DFT results

Formula, Symmetry, Case, Method, Remark, Result
Ru4Co3Ir5, C2, -, DFT (r2SCAN), -, Co–neighbour distance averaged over the 12 closest atoms 2.646 Å; Ir–neighbour distance averaged over the 12 closest atoms 2.657 Å
intermetallic Hf2IrAl3(10-10) surface, "P63/mmc, hexagonal", 9.0 Å thick, N12, doubtful: it includes the strain energy of another functional's geometry, surface energy γ 2.0 J/m²
CdSnHg2Se4 (cadmium tin mercury selenide), "Pmn21, orthorhombic", "(010) slab, 15.0 Å thick", hybrid DFT (HSE06), -, ionisation energy 5.0 eV
ZrTi6VN4 (zirconium titanium vanadium nitride), "Amm2, orthorhombic", "neutral titanium vacancy (Vac_Ti) (site 2 of 3), 24-atom simulation cell, with respect to the elemental phases", MS2, doubtful: it includes the strain energy of another functional's geometry, energy of formation 3.8 eV